## gas-phase dissociative ionization e⁻ + HfEtCl2 → HfEtCl + Cl⁺ + 2 e⁻
ωB97M-V//ωB97X-D3(BJ) results
remark: not checked against measurements; the spin-orbit correction may lower a closed shell slightly too much
0 K thermochemical threshold energy: 18.13 eV

## otherwise H-covered Si(001)-2×1, gain peak (mostly the symmetric C-H stretch of CH3 bonded to Ge) in the infrared difference spectrum (after less before, reacting groups only, field normal to the surface, 20 cm-1 line width) of the step SiH3CH3(g) → SiH3* + CH3* (at the two atoms of one dimer (bare Ge and bare Ge)), 2.4 nm² cell
r²SCAN+rVV10 results
remark: the product may have lower forms
harmonic vibrational frequency: 3028 cm⁻¹